Simulation summary

- the reaction Ru(cod)(CO)3* → Ru(CO)3* + cod* on Ru(0001) precovered with 10.1 H per nm², 1.59 nm² cell, cod: 1,5-cyclooctadiene: harmonic transition-state theory on r2SCAN+rVV10//rev-vdW-DF2 (remark: the same calculation in rev-vdW-DF2 missed its lab check on clean surfaces' barriers; the search may have missed a lower arrangement of the layer; only an estimate, as no saddle converged; may be too fast, as any rise to the separated fragments isn't counted) log10 of the reactive sticking probability at 300 °C, assuming no blocking by the layer 0.0
- Mo(PF3)6(a) → Mo(PF3)5(a) + PF3(a) at the Si-terminated Mo3Si(110) surface: harmonic transition-state theory on r2SCAN+rVV10//rev-vdW-DF2 (remark: the same calculation in rev-vdW-DF2 missed its lab check on barriers) log10 of the reaction probability per gas-surface collision at 300 °C -11.6
- reaction Ni(CH2CHCH2)(Cp)* → Ni(Cp)* + CH2CHCH2* on Ni-terminated δ-Ni2Si(100) (axes b < a < c) precovered with 1.9 CH2CHCH2 per nm², cell cross-section 1.05 nm^2: harmonic transition-state theory on optB88-vdW//rev-vdW-DF2 (remark: the same calculation in rev-vdW-DF2 missed its lab check on clean surfaces' barriers; the layer rearranges into a higher form than its reference, and a lower one may exist; no saddle was found on the path; may be too fast, as any rise to the separated fragments isn't counted) log10 of the reactive sticking probability at 300 °C, assuming no blocking by the layer 0.0
- the reaction Ir(MeCp)(chd)* → Ir(MeCp)* + chd* on Ir(111) precovered with 1.2 (MeCp) per nm², 1.61 nm² cell, chd: 1,3-cyclohexadiene: harmonic transition-state theory on optB88-vdW//rev-vdW-DF2 (remark: the same calculation in rev-vdW-DF2 missed its lab check on clean surfaces' barriers; the path may rise further; any barrier to entering the layer is left out; only an estimate, as no saddle converged; may be too fast, as any rise to the separated fragments isn't counted) log10 of the reactive sticking probability at 300 °C, assuming no blocking by the layer -4.4
- SiH3Cl* dissociation to SiH3* + Cl* over Si-precovered, Si-terminated NbSi2(10-12) (13.7 adatoms/nm²), cell cross-section 1.53 nm^2: harmonic transition-state theory on RPBE//rev-vdW-DF2 (remark: the layer has a lower arrangement that the search missed) log10 of the reaction probability per gas-surface collision at 300 °C -10.5
- reaction Rh(EtCp)(cod)* → Rh(cyclo[CH2CH2CHCHCH2CHCHCH])(EtCp)* + H* on Rh(111) precovered with 5.7 NH per nm², 1.57 nm² cell, cod: 1,5-cyclooctadiene: harmonic transition-state theory on RPBE//rev-vdW-DF2 (remark: any barrier to entering the layer is left out; may be too fast, as any rise to the separated fragments isn't counted) log10 of the reactive sticking probability at 300 °C, assuming no blocking by the layer -25.8
- formation of SiH3SiHSiH3* and H* from Si3H8* on the Co/Si-terminated CoSi(100) slab with CO preadsorbed at a surface density of 3.4 nm⁻², cell cross-section 1.17 nm^2: harmonic transition-state theory on r2SCAN+rVV10//rev-vdW-DF2 (remark: the same calculation in rev-vdW-DF2 missed its lab check on clean surfaces' barriers; the barrier may be too low, as DFT didn't follow the whole path; the slab's lower magnetic state isn't used) log10 of the reactive sticking probability at 300 °C, assuming no blocking by the layer 0.0
- reaction Ni(iPr-dad)2* → Ni(iPr-dad)* + iPr-dad* on Al/Ni-terminated NiAl(110) precovered with 0.6 iPr-dad per nm², 1.64 nm² cell, iPr-dad: 1,4-diisopropyl-1,4-diazabutadiene: harmonic transition-state theory on r2SCAN+rVV10//rev-vdW-DF2 (remark: the same calculation in rev-vdW-DF2 missed its lab check on clean surfaces' barriers; the path may rise further; any barrier to entering the layer is left out; only an estimate, as no saddle converged; may be too fast, as any rise to the separated fragments isn't counted) log10 of the reactive sticking probability at 300 °C, assuming no blocking by the layer -3.8
- reaction IrCl(CO)3* → IrCl(CO)2* + CO* on Si-terminated IrSi(011) (axes b < a < c) precovered with 7.6 CH3 per nm², cell cross-section 1.57 nm^2: harmonic transition-state theory on r2SCAN+rVV10//rev-vdW-DF2 (remark: the same calculation in rev-vdW-DF2 missed its lab check on clean surfaces' barriers; the layer rearranges into a higher form than its reference, and a lower one may exist; any barrier to entering the layer is left out; may be too fast, as any rise to the separated fragments isn't counted) log10 of the reactive sticking probability at 300 °C, assuming no blocking by the layer -6.2
- MoO2I2* → MoOI2* + O* on Mo(110) precovered with 10.7 H/nm², cell cross-section 1.12 nm^2: harmonic transition-state theory on rev-vdW-DF2 (remark: this method missed its lab check on clean surfaces' barriers; may be too fast, as any rise to the separated fragments isn't counted) log10 of the reactive sticking probability at 300 °C, assuming no blocking by the layer 0.0
- the reaction WO2Cl2* → WOCl2* + O* on Si-terminated tetragonal WSi2(112) precovered with 7.2 H per nm², 1.24 nm² cell: harmonic transition-state theory on rev-vdW-DF2 (remark: this method missed its lab check on clean surfaces' barriers; may be too fast, as any rise to the separated fragments isn't counted) log10 of the reactive sticking probability at 300 °C, assuming no blocking by the layer 0.0
- reaction MoCl5* → MoCl4* + Cl* on Si-terminated tetragonal MoSi2(112) precovered with 3.2 N(CH3)2 per nm², cell cross-section 1.24 nm^2: harmonic transition-state theory on RPBE//rev-vdW-DF2 (remark: may be too fast, as any rise to the separated fragments isn't counted) log10 of the reactive sticking probability at 300 °C, assuming no blocking by the layer -11.8